Task: estimate the DFT-r2SCAN result for Ca2Br3F (Pn-3m, No. 224) (remark: doubtful: the cell and its end members may not have kept one structure).
Answer: ΔE_mix vs. Fm-3m CaF2 and Fm-3m CaBr2 241.8 meV per atom

Task: estimate the r2SCAN+D3(BJ)-ATM result for CaBrF (F-43m) (remark: doubtful: the cell and its end members may not have kept one structure).
Answer: ΔE_mix vs. Fm-3m CaF2 and Fm-3m CaBr2 336.8 meV per atom

Task: estimate the PET-MAD-S 1.6 (machine-learned potential) result for Ca2BrF3 (Pn-3m) (remark: doubtful: the cell and its end members may not have kept one structure).
Answer: ΔE_mix vs. Fm-3m CaF2 and Fm-3m CaBr2 364.8 meV per atom